Within HSE06 on r²SCAN geometries, a Ga atom (bonded to 4 O at 1.84 to 1.88 Å) in a-InGaZnO4 (low density, 5.53 g/cc) (defect-free, melt-quenched sample 6) (remark: such values missed their lab check; a learned potential made the glass) is found to have a nuclear quadrupole coupling constant C_Q of ⁷¹Ga of -14.1 MHz. Within HSE06 on r²SCAN geometries, an In atom (neighbours O at 2.13, 2.18, 2.20, 2.22 and 2.46 Å; nearest metal Zn at 3.15 Å; 1.93 Å from the defect) with the most spin in its sphere at an O vacancy (charge +1; the missing O was bonded to 1 In, 1 Ga and 1 Zn; nearest metals In at 1.9 Å, Zn at 2.0 Å, Ga at 2.7 Å, Zn at 3.4 Å and Ga at 3.5 Å) in amorphous In-Ga-Zn-O (In:Ga:Zn = 1:2:1) (remark: a learned potential made the glass; it may ionize in a larger cell; this form is never the stable one in HSE06) is found to have a site-projected s spin magnetisation (PAW sphere) of 0.144 electrons, a p contribution to the atom's net spin in its projector augmented-wave (PAW) sphere of 0.067 electrons and a local d spin magnetization in the PAW sphere of 0.006 electrons. Within transition-state theory on HSE06-D3(BJ)//r²SCAN+rVV10, the reaction [C2H3O2]* + Ru(EtCp)2 → EtCp* + [C2H3O2]Ru(EtCp) (Ru(EtCp)2 = bis(ethylcyclopentadienyl)ruthenium) at a full inhibitor layer of acetic acid (bound by AcOH + NH2* → C2H3O2* + NH3; 4.3 per nm²), less one molecule per cell, on amorphous Si3N4 with 4.3 NH2 and 4.3 NH per nm² (1.16 nm² cell, gas at 10 Pa) (remark: not checked against measurements; from a constrained structure, not a true saddle; its edge-sharing tetrahedra may be unusually reactive; one patch of a glass that a learned potential made; the slab has a lower form; with estimated vibrations) is found to have a log k (base 10, k in s⁻¹) for the surface reaction from the adsorbed state at 250 °C of -39.4. Within optB88-vdW//rev-vdW-DF2, the reaction Ru(CH2CHCHCH2)(PhEt)(g) + 24 H2O(g) → Ru(s) + 12 CO2(g) + 32 H2(g) (PhEt: ethylbenzene) (remark: this method missed its lab check, putting depositions too far uphill) is found to have a ΔE_rxn (electronic) of 9.43 eV, a Gibbs reaction energy at 200 °C, all gases at 1 bar each of -5.86 eV, a Gibbs reaction energy at 300 °C, all gases at 1 bar each of -7.87 eV and a Gibbs reaction energy at 400 °C, all gases at 1 bar each of -9.97 eV. a perovskite SrHfO3 supercell of 8 formula units with 1 Hf replaced by Sc and another 1 by Nb (minimum-energy configuration among those sampled, fully optimized, P-1 symmetry, a ≤ b ≤ c in pseudocubic notation) was studied in PBEsol on r²SCAN+rVV10 geometries (remark: not checked against measurements), where its average a-axis dynamical effective charge of niobium equals 6.90 e, its average Born effective charge of Nb along the b axis equals 7.03 e, its average Born effective charge of Nb along the c axis equals 7.16 e, its average a-axis dynamical effective charge of scandium equals 4.72 e, its average Born effective charge of Sc along the b axis equals 4.47 e and its average Born effective charge of Sc along the c axis equals 4.54 e. Within B2GP-PLYP-D3(BJ)//ωB97X-D3(BJ), the gas-phase ion-pair formation e⁻ + HfCl4(PMe3) → HfCl4⁻ + PMe3⁺ + e⁻ (remark: not checked against measurements) is found to have a thermodynamic threshold energy at 0 K of 7.81 eV. Within CCSD(T)//ωB97X-D3(BJ), gaseous Lu(OH) (name: hydroxolutetium) (remark: not checked against measurements) is found to have an ionisation energy (vertical) of 6.67 eV and an IE_ad of 6.66 eV. The reaction PH3(g) → PH2* + H* (dissociative adsorption) at the two atoms of one dimer (bare Si and bare Si) on clean Si(001)-2×1, with one Sn atom in the nearest like top site that isn't bonded to the site (2.36 nm² cell) was studied in rev-vdW-DF2//r²SCAN+rVV10 (remark: r2SCAN+rVV10 missed its lab check on barriers; the adsorbed state is at another site), where its activation energy from the adsorbed state equals 0.85 eV. Within r2SCAN, a Ni_{Al} center in zinc-blende AlAs (remark: this charge state isn't settled) is found to have a net atomic charge of Ni from Bader analysis, defect charge state 0 of 0.42 e. the breaking of the Al-O bond in [Al(OH)3-OSi(OH)3]⁻ (a model cluster for aluminum silicate) by H3PO4 in aqueous solution (with 3 extra explicit water molecules and 1 M etchant, route where the new group first attaches to the metal) was studied in LC-ωPBE-D3(BJ)/SMD//B3LYP-D4 (remark: this method missed its lab check; includes the metal's uptake of water; the metal may hold too few waters; forms with a further bridge, which can be much lower, were left out), where its free energy of the pre-reaction complex with respect to the isolated reactants at 25 °C equals -10.8 kJ/mol, its free energy of the Al–O bond-forming transition state TS1 relative to the isolated reactants at 25 °C equals 9.2 kJ/mol, its relative Gibbs energy of intermediate 1 (bond intact, new group other than H2O on the metal center, 25 °C, separated reactants = 0) equals -46.0 kJ/mol, its Gibbs free energy of TS2 (2 H transfers) relative to the separated reactants at 25 °C equals -3.0 kJ/mol, its free energy of intermediate 2, with the bond unbroken and a new non-aqua ligand on the metal centre, relative to the isolated reactants at 25 °C equals -10.9 kJ/mol and its G_rel of the 3rd TS (Al-O bond-breaking step, T = 25 °C, zero at isolated reactants) equals -1.3 kJ/mol. gaseous Ta(SiH3)F4 (name: tetrafluoro(silyl)tantalum) was studied in binary-encounter-Bethe (BEB) theory on Hartree-Fock orbitals with an ωB97M-V threshold (remark: not checked against measurements; Hartree-Fock's electronic state may differ from DFT's), where its k_ion (Maxwellian electrons, k_BT = 2 eV) equals 1.1e-16 m³/s, its k_ion (Maxwellian electrons, k_BT = 3 eV) equals 1.1e-15 m³/s, its k_ion (Maxwellian electrons, k_BT = 5 eV) equals 9e-15 m³/s and its k_ion (Maxwellian electrons, k_BT = 10 eV) equals 5.7e-14 m³/s. HfCl4 adsorbed on a full inhibitor layer of 3-hexyne (bound by hexyne → C6H9* + ½ H2; 3.4 per nm²), less one molecule per cell, on bare Co(0001) surface (cell footprint 1.47 nm²) was studied in transition-state theory on rev-vdW-DF2//r²SCAN+rVV10 (remark: not checked against measurements; with estimated vibrations), where its Arrhenius E_des for intact molecular desorption at 250 °C equals 0.44 eV, its log10[k_des,mol (s⁻¹)] at 150 °C equals 11.2, its log10[k_des,mol (s⁻¹)] at 250 °C equals 12.2 and its log10[k_des,mol (s⁻¹)] at 350 °C equals 12.9. Within PBEsol + Boltzmann transport with a constant mean free path, CsCl-type ScAl (after r2SCAN structural relaxation) (remark: not checked against measurements) is found to have a transverse ordinary magnetoresistance Δρ/ρ_0 (three-axis mean, B × mean free path = 100 T·nm) of 0.30 %, a transverse ordinary magnetoresistance Δρ/ρ_0 (three-axis mean, B × mean free path = 1000 T·nm) of 27 %, an ordinary (orbital) longitudinal magnetoresistance averaged over three axes at a field–mean-free-path product of 100 T nm of 0.008 % and an ordinary (orbital) longitudinal magnetoresistance averaged over three axes at a field–mean-free-path product of 1000 T nm of 0.17 %. An O atom (bonded to 3 In; 3.81 Å from the defect) (the higher in shift of 2 such) at interstitial H (charge -1; as a hydroxyl; nearest metals In at 2.6 Å, In at 2.7 Å, In at 2.8 Å, In at 2.8 Å and In at 3.1 Å) in amorphous In2O3 (a-In2O3) was studied in r2SCAN (remark: not checked against measurements; a learned potential made the glass; it may ionize in a larger cell; metals trap two of the electrons, and in HSE06 such forms are almost never as stable as charge +1; includes a lasting rearrangement of the glass; without the cell's charged background, about 0.2 eV higher per unit of positive charge; with the core hole its sign may differ), where its initial-state O 1s core-level binding energy shift relative to the O average in the defect-free film equals -0.53 eV and its initial-state chemical shift of the O 1s XPS binding energy from the same atom's defect-free value equals -0.65 eV. the second Si–N cleavage intermediate of Si(NH2)F2-NHSiH3 (SiN_x cluster model) in aqueous medium with H3PO4 as the attacking reagent (3 further explicit waters, etchant at 1 mol/L, associative path; at this point: adduct) was studied in B3LYP-D4/C-PCM, where its r(Si–N_leaving) equals 1.821 angstrom. The (Al_{Si} + O_{i}) complex in Si-I (charge +1, C2v symmetry, local vibrational mode: the 2nd highest of 3, an asymmetric Si-Al-Si stretch) was studied in RPBE at r²SCAN's lattice, where its harmonic wavenumber for a supercell of 64 lattice sites with single-k-point sampling equals 539 1/cm. atomic H adsorbed on bare Cu(110) (coverage 0.93 per nm²) was studied in vdW-DF2, where its shortest bond length between an H atom of the adsorbate and an Cu atom of the surface equals 1.67 angstrom. a pair of neutral Cr and Pt atoms in vacuum (lowest electronic state found, interaction energy divided by the bare nuclear Coulomb repulsion) was studied in scalar-relativistic r²SCAN (remark: not checked against measurements), where its screening function φ(0.3 Å) equals 0.115, its screening function φ(0.35 Å) equals 0.0894, its screening function φ(0.4 Å) equals 0.0694, its screening function φ(0.45 Å) equals 0.0547, its screening function φ(0.5 Å) equals 0.0438 and its screening function φ(0.6 Å) equals 0.0288. The reaction BuSH → SBu* + H* (by S-H scission, opening one of the surface's Si-O bonds; BuSH = butanethiol) on non-crystalline SiO2 with an areal fluorine density of 4.1 atoms nm⁻² (cell footprint 1.45 nm²) was studied in HSE06-D3(BJ)//r²SCAN+rVV10 (remark: not checked against measurements; one patch of a glass that a learned potential made; the slab has a lower form), where its energy change of reaction from isolated reactants to adsorbed products equals -0.35 eV. Ag in place of one Si atom in the top plane of the Si-terminated tetragonal WSi2(112) surface was studied in rev-vdW-DF2, where its Ag height above the topmost atoms of the clean surface equals 0.42 angstrom, its shift of Ag from its lattice site equals 0.42 angstrom, its shortest Ag–Si distance equals 2.69 angstrom, its shortest Ag–W distance equals 2.86 angstrom, its Bader effective charge of Ag equals -0.08 e and its maximum host-atom displacement equals 0.09 angstrom. An O atom (neighbours Ga at 1.81 Å (which has 4 O), Ga at 1.84 Å (4 O), Zn at 1.97 Å (4 O); 2.55 Å from the defect) at interstitial H (charge 0; as H on metal; nearest metals Zn at 1.7 Å, Ga at 2.8 Å, Ga at 2.8 Å, Zn at 3.0 Å and Zn at 3.1 Å) in amorphous In-Ga-Zn-O (In:Ga:Zn = 1:3:2) was studied in HSE06 on r²SCAN geometries (remark: a learned potential made the glass; the structure isn't a minimum in HSE06; this form is never the stable one in HSE06), where its site-projected s spin magnetisation (PAW sphere) equals 0.007 electrons and its p contribution to the atom's net spin in its projector augmented-wave (PAW) sphere equals 0.044 electrons. the exchange reaction TiBr4(g) + Al(C2H5)3(g) → Ti(C2H5)Br3(g) + Al(C2H5)2Br(g) was studied in ωB97X-D3(BJ), where its singlet TS entropy with respect to the isolated reactants (step 2 of 2, 298 K, 1 bar) equals -186.6 J/(mol K) and its ZPE correction to the TS enthalpy relative to the isolated reactants (singlet surface, step 2 of 2) equals 5.2 kJ/mol. The (Ga_{Ge} + H_{i}) complex in tetragonal GeO2 (charge 0, C1 symmetry, local vibrational mode: the 2nd highest of 3, a bend or wag of H across its bond to O) was studied in PBEsol at r²SCAN's lattice, where its mode frequency (harmonic) equals 1246 1/cm. The reaction O-H* + Si2H6 → O-SiH3* + SiH4 on amorphous Si2N2O substrate exposing 1.7 NH2, 3.4 OH and 3.4 NH sites per square nanometer (supercell area 1.18 nm², p_gas = 10 Pa) was studied in transition-state theory on r²SCAN+rVV10 (remark: this method missed its lab check on sticking probabilities; its edge-sharing tetrahedra may be unusually reactive; one patch of a glass that a learned potential made; the slab has a lower form; with estimated vibrations), where its log10 of the net rate per site in s⁻¹ at 150 °C, for this reaction in the absence of competing ones equals -14.2, its log10 of the net rate per site in s⁻¹ at 250 °C, for this reaction in the absence of competing ones equals -11.5, its log10 of the net rate per site in s⁻¹ at 350 °C, for this reaction in the absence of competing ones equals -9.6 and its log10 of the net rate per site in s⁻¹ at 450 °C, for this reaction in the absence of competing ones equals -8.2. Within PBEsol, Cl migration by the vacancy mechanism in MgO (Fm-3m) (path: the lowest for long-range travel, on O's site, paired with a vacancy of O, charge +3) (remark: a rival form or path lies close; an unconfirmed saddle; not checked against measurements) is found to have a minimum eigenvalue of ΔP_ij = P_ij(saddle) − ⟨P_ij(ground state)⟩, averaged over orientations, P being the elastic dipole tensor (positive for expansion) of -3.7 eV, an intermediate principal value of the saddle-point elastic dipole tensor relative to the orientation-averaged ground state (positive = expansive) of 1.6 eV and a ΔP_max, largest principal elastic dipole of the transition state after subtracting the orientation-averaged ground-state dipole (positive for dilatation of the crystal) of 16.5 eV. the chlorine-on-oxygen substitutional defect in amorphous indium-gallium-zinc oxide (In:Ga:Zn molar ratio of 3:1:1) (O site originally coordinated by three In at 2.06, 2.06 and 2.17 Å, Fermi level at the CBM, relative to ½Cl2 and ½O2) was studied in HSE06 (relaxed in HSE06) (remark: a learned potential made the glass; not checked against measurements; one site in one model; includes a lasting rearrangement of the glass), where its formation energy in charge state -1 equals 2.14 eV. Within HSE06, a Ga dangling bond (backed by two As and one O) with Si in place of the Ga near the interface of Al2O3 on cation-terminated In0.5Ga0.5As(001) (0.4 Å into In0.5Ga0.5As from interface 1 (cation-terminated top (001) face of In0.5Ga0.5As, in contact with Al2O3)) (remark: one site in one model; this method missed its lab check) is found to have an isotropic 29Si hyperfine parameter at the most spin-polarized atom in charge state -1 of -117.0 MHz. gaseous V(NEtMe)2 (name: bis(ethylmethylamido)vanadium) was studied in ωB97X-D3(BJ), where its zero-point vibrational energy equals 5.968 eV. the gas-phase reaction WBr4 → WBr3 + Br was studied in r²SCAN-D4//PBE0-D3(BJ) (remark: not checked against measurements), where its reaction enthalpy at 298 K equals 330.3 kJ/mol. Within r2SCAN, a Ga_{Ti} center in tetragonal TiAl3 (I4/mmm) is found to have a net Bader charge of gallium of -0.76 e, a Ga magnetic moment of 0.0 μB, a V_rel of 3.6 Å3 and a nearest Ga–Al separation of 2.73 angstrom. Within HSE06 on r²SCAN+rVV10 geometries, rock salt Al0.75Sc0.25N with Ga on 50% of the cation sites (stress-free, one quasi-random Ga24Sc12Al12N48 cell) (remark: not checked against measurements) is found to have an E_VBM − E_VBM(wurtzite), aligned at the anions of 0.68 eV and a conduction band minimum relative to that of the wurtzite phase, anion-aligned of -0.06 eV. An O atom (bonded to 1 Ga and 3 Zn at 1.83 to 2.48 Å) in amorphous In-Ga-Zn-O (In:Ga:Zn = 1:3:6) (defect-free, melt-quenched sample 1) was studied in LAK on r²SCAN geometries (remark: such values missed their lab check; a learned potential made the glass), where its nuclear quadrupole coupling constant C_Q of ¹⁷O equals 3.49 MHz.